First-principles data

Crystal & Space group & Case & Method & λ \\
\hline
Li2NiCuH6 & Fm-3m & spin-orbit: if heavy & linear response in r2SCAN & 0.51 \\
NiAlSi & F-43m & - & linear response in PBEsol & 0.35 \\
Ti5Sn2H8 & P4/mmm & - & linear response in PBEsol & 0.47 \\
YZr2N3 & P-3m1 & spin-orbit: if heavy & linear response in r2SCAN & 0.63 \\